Computed values

transition-state theory on r2SCAN+rVV10 predicts that the reaction O-H* + HfCl4 → O-HfCl3* + HCl at a full inhibitor layer of octylphosphonic acid (bound by OctPO3H2 + OH* → PC8H17O3* + H* + H2O; 5.0 per nm²) on amorphous HfO2 with 6.7 OH per nm² (1.19 nm² cell, gas at 10 Pa) (remark: not checked against measurements; a surface atom is drawn up, over an unknown barrier; from a constrained structure, not a true saddle; one patch of a glass that a learned potential made; the reference layer relaxed to a lower form; with estimated vibrations) has a log10 A (s⁻¹), reaction from the adsorbed state, 250 °C of 11.4 and a log10(k/s⁻¹) from the adsorbed state at 250 °C of -38.7.
transition-state theory on r2SCAN+rVV10 predicts that the reaction [C4H9S]* + SiH2(NEt2)2 → NEt2* + [C4H9S]SiH2(NEt2) (SiH2(NEt2)2 = bis(diethylamino)silane) at a full inhibitor layer of butanethiol (bound by BuSH → C4H9S* + ½ H2; 6.1 per nm²), less one molecule per cell, on bare Cu(111) slab (10 Pa gas pressure, 1.48 nm² cell) (remark: not checked against measurements; from a constrained structure, not a true saddle; with estimated vibrations) has a log10 A (s⁻¹), reaction from the adsorbed state, 250 °C of 12.2 and a log10(k/s⁻¹) from the adsorbed state at 250 °C of -22.7.